First-principles data

GeH4 adsorbed on bare Rh(111) (coverage 1.01 per nm², reacted: split into GeH (on Rh) and 3 × H (on Rh), 3 Ge-H bonds opened) was studied in r²SCAN+rVV10, where its shortest bond from adsorbate Ge to surface Rh equals 2.36 Å and its shortest bond from adsorbate H to surface Rh equals 1.77 Å.